Computed values

BaGe2 [P6/mmm]; r2SCAN+rVV10; density ρ: 5.62 g/cm³; decomposition energy ΔE_d (compound minus competing phases): 82 meV/atom; crystal binding energy relative to isolated atoms: 4.01 eV atom⁻¹; DOS at the Fermi level: 0.45 per eV per atom; vs experiment: BaGe2 (orthorhombic BaSi2 type, Pnma): density = 5.14 g/cm³
Ra2Ca(O2)3 [C2/c]; r2SCAN+rVV10; density ρ: 6.80 g/cm³; decomposition energy ΔE_d (compound minus competing phases): 57 meV/atom; crystal binding energy relative to isolated atoms: 4.57 eV atom⁻¹